SevenNet-l3i5 (machine-learned potential) predicts that MgPb2Se3 (#164) has an average volume per atom of 26.9 Å³/atom.